DFT results

According to the RPA on a second structure type (on r2SCAN's orbitals), cubic IrGe$_{2}$ (Fm$\bar{3}$m, no. 225) has a RPA total energy of the rutile-type polymorph relative to this structure of 72 meV/atom and an absolute RPA energy difference from the rutile structure of 72 meV/atom. At the the RPA on a second structure type (on r2SCAN's orbitals) level, fluorite-type UN$_{2}$ shows a RPA total energy of the rutile-type polymorph relative to this structure of 219 meV/atom and an absolute RPA energy difference from the rutile structure of 219 meV/atom. According to the RPA on a second structure type (on r2SCAN's orbitals), blue gold (In$_{2}$Au) has a RPA total energy of the rutile-type polymorph relative to this structure of 173 meV/atom and an absolute RPA energy difference from the rutile structure of 173 meV/atom. According to the RPA on a second structure type (on r2SCAN's orbitals), cubic LaH$_{2}$ has a RPA total energy of the rutile-type polymorph relative to this structure of 286 meV/atom and an absolute RPA energy difference from the rutile structure of 286 meV/atom.